DFT results

Task: estimate the r2SCAN+U result for Li7Mn2O6F3 [P-31m] (remark: the magnetic order is undecided).
Answer: magnetic moment 0.33 μB per atom

Task: estimate the r2SCAN+rVV10 result for TlZnMoO4(OH) [C2/m].
Answer: mass density 5.02 g/cm3, signed distance to the hull of all other phases (positive above) 60 meV per atom and cohesive energy of the solid 4.60 eV/atom

Q: What does r2SCAN+rVV10 give for BiMnCrTe4 [R3m]?
A: The magnetic moment is 1.14 μB per atom.

Q: What does r2SCAN give for Cs2BeTiO4 [Imm2]?
A: The magnetic moment is 0.00 μB per atom.

Task: estimate the r2SCAN result for Li2SeO4·H2O [P1].
Answer: bulk elastic modulus 35 GPa

Q: What does r2SCAN give for YCoBN [P4/nmm]?
A: The bulk resistivity at room temperature is 17.4 μΩ·cm.

Q: What does a calculation of effective masses (r2SCAN on HSE06's structure, without spin-orbit coupling) give for Sr4SnS5 [Imm2]?
A: The average effective mass of holes is 0.36 m0, the electron density-of-states effective mass is 0.81 m0, the electron effective mass in the lightest direction is 0.16 m0, the CB to CB+1 separation ΔE at the CBM k-point is 1.53 eV, the m*_DOS,h is 0.79 m0 and the hole effective mass in the lightest direction is 0.19 m0.

Task: estimate the PBEsol result for Cu2GeTe3 (copper germanium telluride) [Imm2].
Answer: ρ_max/ρ_min over crystal directions 1.74, smallest principal value of the phonon-limited resistivity tensor at 300 K 53.91 μΩ·cm, square-wire resistivity ρ (w = 8 nm, T = 300 K) 121.7 μΩ·cm, Drude scattering time τ at 300 K 24.9 fs, PBEsol plasma energy 1.67 eV and resistivity due to phonon scattering at 77 K, calculated with Ziman's formula 14.06 μΩ·cm

Q: What does PBEsol, Reuss's bound at 300 K give for LaRu4Ir4Ga8 [I4/mmm]?
A: The Reuss-averaged bulk modulus at 300 K (PBEsol) is 189.6 GPa.

Task: estimate the a learned potential, which relaxed it where DFT didn't result for Mg3CuAl3Si2 [P-62m].
Answer: MLIP-relaxed volume 16.82 Å^3/atom, MLIP formation energy of the MLIP-relaxed structure -0.137 eV/atom and energy relative to competing phases after MLIP-only relaxation 16 meV per atom

Task: estimate the HSE06 result for PO2 [Pnma].
Answer: static dielectric constant ε_0 6.0

Task: estimate the PBE result for B2 PdBe [Pm-3m].
Answer: magnetic moment 0.00 μB per atom

Task: estimate the r2SCAN+rVV10 result for TlIO3 (thallium(I) iodate) [R3m].
Answer: dn_avg/dP 40.58 10⁻³ per GPa, largest stress-optical coefficient 35.64 per TPa, maximum acousto-optic figure of merit M_2 for longitudinal waves 87.8 10⁻¹⁵ s³/kg and maximum n⁷p²/(ρv) for Brillouin scattering 1159.6 10⁻⁹ m² s/kg

Q: What does r2SCAN give for RbHTe [P63mc]?
A: The dn_avg/dP is 57.87 10⁻³ per GPa, the largest stress-optical coefficient is 22.94 per TPa and the maximum acousto-optic figure of merit M_2 for longitudinal waves is 61.9 10⁻¹⁵ s³/kg.

Task: estimate the r2SCAN result for TlPbO3 [R3c].
Answer: spectral width of the transparent region above the lowest plasmon frequency 0.40 eV, spectral width of the hyperbolic region 0.11 eV, chroma in the L*a*b* color space 11, CIE L* 45, a* (+ red, − green) -2 and CIE 1976 colour parameter b* -10

Task: estimate the r2SCAN result for CaMg7Pd [P312].
Answer: mass density 2.64 g/cm3, signed distance to the hull of all other phases (positive above) 131 meV per atom, cohesive energy of the solid 2.12 eV/atom and D(E_F) 0.43 per eV per atom